oxygen vacancy in amorphous InGaZnO₄ (cooling rate 3 K/ps), averaged over O sites coordinated by 3 In by r²SCAN (remark: a learned potential made the glass; not checked against measurements) -> energy relative to the average O site (charge +2) -0.22 eV